[r²SCAN molecular dynamics] (0001)-oriented beta-Si3N4 with 6.0 NH2 plus 6.0 NH per nm² of surface, one impact of a neutral 50 eV Ar atom, incident along the normal, on a line that passes 1.55 Å from H 0.1 Å above the top and 0.40 Å from H 0.8 Å below the top, slab at 0 K, depths below the host's highest atom, negative above it (remark: one trajectory, not a mean): kinetic energy of the slab (at 23.1 fs) = 10.66 eV, kinetic energy of the slab (at 30.2 fs) = 18.52 eV, kinetic energy of the slab (at 65.7 fs) = 9.85 eV, kinetic energy of the slab (at 105.5 fs) = 13.97 eV, kinetic energy of the slab (at 146.9 fs) = 18.60 eV, kinetic energy of the slab (at 171.7 fs) = 12.40 eV